DFT results

We ran harmonic transition-state theory on r2SCAN+rVV10//rev-vdW-DF2 on CHNH* dissociation into CNH* and H* on the Si-terminated C49-TiSi2(021) surface (a < c < b) (remark: the same calculation in rev-vdW-DF2 missed its lab check on barriers) and found that its decadic logarithm of the forward rate coefficient in s⁻¹ at 200 °C is 6.7, its decadic logarithm of the forward rate coefficient in s⁻¹ at 300 °C is 7.7, its decadic logarithm of the forward rate coefficient in s⁻¹ at 400 °C is 8.5 and its common logarithm of the rate constant of the back reaction in s⁻¹ per site, at 300 °C and unit coverages is 9.0.